Calculated properties

amorphous Ta60Nb30Y10 oxide by r2SCAN+rVV10 (remark: a learned potential made the glass) -> harmonic vibrational heat capacity per unit mass at 500 K 0.407 J g⁻¹ K⁻¹, harmonic vibrational heat capacity per unit mass at 600 K 0.421 J g⁻¹ K⁻¹
amorphous 42.9In2O3–34.3SnO2–22.9SiO2 (mol%) by r2SCAN+rVV10 (remark: a learned potential made the glass) -> harmonic vibrational heat capacity per unit mass at 100 K 0.169 J g⁻¹ K⁻¹, harmonic vibrational heat capacity per unit mass at 150 K 0.247 J g⁻¹ K⁻¹, harmonic vibrational heat capacity per unit mass at 200 K 0.308 J g⁻¹ K⁻¹, harmonic vibrational heat capacity per unit mass at 250 K 0.355 J g⁻¹ K⁻¹, harmonic vibrational heat capacity per unit mass at 300 K 0.389 J g⁻¹ K⁻¹, harmonic vibrational heat capacity per unit mass at 400 K 0.434 J g⁻¹ K⁻¹
a-Sb38Ge25Te37 by r2SCAN+rVV10 (remark: a learned potential made the glass) -> harmonic vibrational heat capacity per unit mass at 100 K 0.178 J g⁻¹ K⁻¹, harmonic vibrational heat capacity per unit mass at 150 K 0.200 J g⁻¹ K⁻¹, harmonic vibrational heat capacity per unit mass at 200 K 0.210 J g⁻¹ K⁻¹, harmonic vibrational heat capacity per unit mass at 250 K 0.214 J g⁻¹ K⁻¹, harmonic vibrational heat capacity per unit mass at 300 K 0.217 J g⁻¹ K⁻¹, harmonic vibrational heat capacity per unit mass at 400 K 0.220 J g⁻¹ K⁻¹
amorphous 47.7ZnO–16.3In2O3–27.9SnO2–8.1WO3 (mol%) by r2SCAN+rVV10 (remark: a learned potential made the glass) -> harmonic vibrational heat capacity per unit mass at 100 K 0.182 J g⁻¹ K⁻¹, harmonic vibrational heat capacity per unit mass at 150 K 0.259 J g⁻¹ K⁻¹, harmonic vibrational heat capacity per unit mass at 200 K 0.318 J g⁻¹ K⁻¹, harmonic vibrational heat capacity per unit mass at 250 K 0.362 J g⁻¹ K⁻¹, harmonic vibrational heat capacity per unit mass at 300 K 0.393 J g⁻¹ K⁻¹, harmonic vibrational heat capacity per unit mass at 400 K 0.433 J g⁻¹ K⁻¹
amorphous Ge22Sb20Te33Se25 by r2SCAN+rVV10 (remark: a learned potential made the glass) -> harmonic vibrational heat capacity per unit mass at 100 K 0.191 J g⁻¹ K⁻¹, harmonic vibrational heat capacity per unit mass at 150 K 0.216 J g⁻¹ K⁻¹, harmonic vibrational heat capacity per unit mass at 200 K 0.227 J g⁻¹ K⁻¹, harmonic vibrational heat capacity per unit mass at 250 K 0.233 J g⁻¹ K⁻¹, harmonic vibrational heat capacity per unit mass at 300 K 0.236 J g⁻¹ K⁻¹, harmonic vibrational heat capacity per unit mass at 400 K 0.239 J g⁻¹ K⁻¹
amorphous Si60H21N19 at 2.312 g/cm³ by r2SCAN+rVV10 (remark: a learned potential made the glass) -> harmonic vibrational heat capacity per unit mass at 100 K 0.267 J g⁻¹ K⁻¹, harmonic vibrational heat capacity per unit mass at 150 K 0.437 J g⁻¹ K⁻¹, harmonic vibrational heat capacity per unit mass at 200 K 0.580 J g⁻¹ K⁻¹, harmonic vibrational heat capacity per unit mass at 250 K 0.695 J g⁻¹ K⁻¹, harmonic vibrational heat capacity per unit mass at 300 K 0.785 J g⁻¹ K⁻¹, harmonic vibrational heat capacity per unit mass at 400 K 0.913 J g⁻¹ K⁻¹
amorphous 61.1SiO2–25.7B2O3–13.2P2O5 (mol%) by r2SCAN+rVV10 (remark: a learned potential made the glass) -> harmonic vibrational heat capacity per unit mass at 500 K 1.03 J g⁻¹ K⁻¹, harmonic vibrational heat capacity per unit mass at 600 K 1.11 J g⁻¹ K⁻¹
a-Ga30Ge14As6Te50 by r2SCAN+rVV10 (remark: a learned potential made the glass) -> harmonic vibrational heat capacity per unit mass at 100 K 0.188 J g⁻¹ K⁻¹, harmonic vibrational heat capacity per unit mass at 150 K 0.218 J g⁻¹ K⁻¹, harmonic vibrational heat capacity per unit mass at 200 K 0.231 J g⁻¹ K⁻¹, harmonic vibrational heat capacity per unit mass at 250 K 0.238 J g⁻¹ K⁻¹, harmonic vibrational heat capacity per unit mass at 300 K 0.242 J g⁻¹ K⁻¹, harmonic vibrational heat capacity per unit mass at 400 K 0.246 J g⁻¹ K⁻¹
amorphous Sb27Si19Se54 by r2SCAN+rVV10 (remark: a learned potential made the glass) -> harmonic vibrational heat capacity per unit mass at 100 K 0.202 J g⁻¹ K⁻¹, harmonic vibrational heat capacity per unit mass at 150 K 0.241 J g⁻¹ K⁻¹, harmonic vibrational heat capacity per unit mass at 200 K 0.263 J g⁻¹ K⁻¹, harmonic vibrational heat capacity per unit mass at 250 K 0.276 J g⁻¹ K⁻¹, harmonic vibrational heat capacity per unit mass at 300 K 0.285 J g⁻¹ K⁻¹, harmonic vibrational heat capacity per unit mass at 400 K 0.294 J g⁻¹ K⁻¹
a-Sb42Ge23Te35 by r2SCAN+rVV10 (remark: a learned potential made the glass) -> harmonic vibrational heat capacity per unit mass at 500 K 0.219 J g⁻¹ K⁻¹, harmonic vibrational heat capacity per unit mass at 600 K 0.220 J g⁻¹ K⁻¹
a-Ge32Se25Te24S19 by r2SCAN+rVV10 (remark: a learned potential made the glass) -> harmonic vibrational heat capacity per unit mass at 500 K 0.305 J g⁻¹ K⁻¹, harmonic vibrational heat capacity per unit mass at 600 K 0.308 J g⁻¹ K⁻¹
a-Sb36Se64 by r2SCAN+rVV10 (remark: a learned potential made the glass) -> harmonic vibrational heat capacity per unit mass at 100 K 0.203 J g⁻¹ K⁻¹, harmonic vibrational heat capacity per unit mass at 150 K 0.232 J g⁻¹ K⁻¹, harmonic vibrational heat capacity per unit mass at 200 K 0.245 J g⁻¹ K⁻¹, harmonic vibrational heat capacity per unit mass at 250 K 0.251 J g⁻¹ K⁻¹, harmonic vibrational heat capacity per unit mass at 300 K 0.255 J g⁻¹ K⁻¹, harmonic vibrational heat capacity per unit mass at 400 K 0.259 J g⁻¹ K⁻¹
a-Ge5Te75Se20 by r2SCAN+rVV10 (remark: a learned potential made the glass) -> harmonic vibrational heat capacity per unit mass at 100 K 0.178 J g⁻¹ K⁻¹, harmonic vibrational heat capacity per unit mass at 150 K 0.197 J g⁻¹ K⁻¹, harmonic vibrational heat capacity per unit mass at 200 K 0.205 J g⁻¹ K⁻¹, harmonic vibrational heat capacity per unit mass at 250 K 0.209 J g⁻¹ K⁻¹, harmonic vibrational heat capacity per unit mass at 300 K 0.211 J g⁻¹ K⁻¹, harmonic vibrational heat capacity per unit mass at 400 K 0.213 J g⁻¹ K⁻¹
amorphous Hf78La14Si8 oxide by r2SCAN+rVV10 (remark: a learned potential made the glass) -> harmonic vibrational heat capacity per unit mass at 500 K 0.339 J g⁻¹ K⁻¹, harmonic vibrational heat capacity per unit mass at 600 K 0.350 J g⁻¹ K⁻¹
amorphous 78.9SnO2–15.8WO3–5.3In2O3 (mol%) by r2SCAN+rVV10 (remark: a learned potential made the glass) -> harmonic vibrational heat capacity per unit mass at 500 K 0.424 J g⁻¹ K⁻¹, harmonic vibrational heat capacity per unit mass at 600 K 0.439 J g⁻¹ K⁻¹
a-Ge35Sb14Se51 by r2SCAN+rVV10 (remark: a learned potential made the glass) -> harmonic vibrational heat capacity per unit mass at 100 K 0.216 J g⁻¹ K⁻¹, harmonic vibrational heat capacity per unit mass at 150 K 0.255 J g⁻¹ K⁻¹, harmonic vibrational heat capacity per unit mass at 200 K 0.273 J g⁻¹ K⁻¹, harmonic vibrational heat capacity per unit mass at 250 K 0.282 J g⁻¹ K⁻¹, harmonic vibrational heat capacity per unit mass at 300 K 0.288 J g⁻¹ K⁻¹, harmonic vibrational heat capacity per unit mass at 400 K 0.294 J g⁻¹ K⁻¹